According to PBEsol, InGa₂AuP₄ (P4̄2m) has a ΔE_f of -0.13 eV per atom. According to PBEsol, Mn₅B₂Sn (I4/mcm) has a ΔE_f of -0.14 eV per atom. At the r2SCAN+D3(BJ)-ATM level, Hf₈Pt (I4/mmm) shows a ΔE_f of -0.12 eV per atom. At the MACE-MPA-0 (machine-learned potential) level, VMo5Si2 (P-4m2) shows a ΔE_f of -0.37 eV per atom. According to optPBE-vdW, VRu₃ (I4/mmm) has a ΔE_f of -0.07 eV per atom. According to r²SCAN, Zr₃TiO (Pm3̄m) has a ΔE_f of -1.19 eV per atom. According to TM, Mg₃RuPd₂Si₃ (P6̄2m) (remark: doubtful: it includes the strain energy of another functional's geometry) has a ΔE_f of -0.50 eV per atom. At the PBEsol level, CdBe₃S₃Se (Pmm2) shows a ΔE_f of -0.86 eV per atom. At the GAM level, Ag4SnSiS6 (Cm) (remark: doubtful: it includes the strain energy of another functional's geometry) shows a ΔE_f of -0.24 eV per atom. At the r2SCAN+rVV10 level, Hf₃SnSe₇Te (P3m1) shows a ΔE_f of -1.22 eV per atom. According to r²SCAN, SnHg₂STe₂ (Imm2) has a ΔE_f of -0.15 eV per atom. At the r2SCAN+D3(BJ) level, XeC2O4F2 (C2/m) shows a ΔE_f of -1.13 eV per atom.